DFT results

Calculations on BiLi12O16Ta3 (space group R3m, #160) with r2SCAN yield a ΔH_mix relative to Li3BiO4 (I-43m) and Li3TaO4 (I-43m) of 1.132 meV atom⁻¹.